DFT results

| Formula | Symmetry | System | Method | Remark | Result |
|---|---|---|---|---|---|
| (110) cubic IrTiZn2 surface | F-43m, #216 | 12.9 Å thin film | DFT-PBEsol | doubtful: the cells may differ in a second way, such as a distortion that only some of them made, so their differences needn't come from the stated change | density of states within about 0.2 eV of the Fermi level 0.636 states/eV per atom |
| 2H-CSi | - | substitutional Sn impurity at the Si site, 1 of 24 replaced | DFT (r2SCAN) | - | median energy of the optical transitions 7.777 eV |
| SrRhO6I | P312 | neutral Rh interstitial, 27-atom cell | r2SCAN+rVV10 | - | net spin moment of the cell 1 μB; largest spin moment on one atom 0.095 μB |
| tetragonal BaBr2F8 | I-4, #82 | - | WC | - | calculated widest gap near the Fermi level 3.381 eV; calculated gap between filled and empty levels 3.381 eV |
| (100) monoclinic Au6Mn2Pd3 surface | C2/m, #12 | 8.6 Å thin film | DFT-PBEsol | - | density of states within about 0.2 eV of the Fermi level 0.440 states/eV per atom; spin polarisation near the Fermi level -16.85 %; largest spin moment on one atom 4.005 μB |
| rhombohedral Ni4Pt3 | R-3m, #166 | - | PBEsol+DMFT | - | largest lasting moment of a d shell in the paramagnet 0.459 μB; largest instantaneous moment of a d shell 1.065 μB |
| Ta3Ru2Al | P4/mmm | (110) surface, 4.2 Å film | DFT (LDA) | - | density of states within about 0.2 eV of the Fermi level 1.113 states/eV per atom |
| La2IrRh3Ga4 | C222 | - | DFT-PBEsol | - | density of states within about 0.4 eV of the Fermi level 0.501 states/eV per atom |
| (110) C1b MnRhSb surface | - | 10.6 Å thin film | WC | doubtful: it includes the strain energy of another functional's geometry | surface energy 1.40 J/m² |
| AgBr | - | film, in (110) orientation,, with a thickness of about 14 Å | DFT-PBEsol | - | ionization potential 5.35 eV |
| tetragonal Fe2MnNSn | P4/mmm, #123 | - | DFT (r2SCAN) | doubtful | elastic constant C13 71.62 GPa; elastic constant C33 148.1 GPa; elastic constant C44 20.49 GPa; Poisson's ratio (Hill average) 0.343 |
| orthorhombic F4Zr | Ccce, #68 | free-standing 2D crystal, 1-layer-thick film | rVV10 | - | hole mass (harmonic mean over directions) 2.012 m_e |
| rhombohedral Sb2SnTe4 | R-3m, #166 | substitutional Re impurity at the Sn site, 1 of 4 replaced | DFT-PBEsol | - | net spin moment of the cell 1 μB; largest spin moment on one atom 0.700 μB |
| smirnite (Bi2O5Te) | - | substitutional Hf impurity at the Bi site (3-fold site), 1 of 8 replaced | r2SCAN+D3(BJ) | doubtful | mean distance from the doped site to its 3 nearest neighbours 2.072 Å |
| orthorhombic Al3Pd | Pnma, #62 | - | SCAN+rVV10 | - | density of states within about 0.4 eV of the Fermi level 0.272 states/eV per atom |
| MnP-type PdSi | Pnma, #62 | substitutional Cd impurity at the Pd site, 1 of 16 replaced | hybrid DFT (HSE06) | - | density of states within about 0.4 eV of the Fermi level 0.250 states/eV per atom |